First-principles data

formula; space group; functional; remark; largest atomic moment [μB]; magnetisation [T]
Sr3Y8AgF32; Cm; r²SCAN0; the magnetic order is undecided; 0.66; 0.02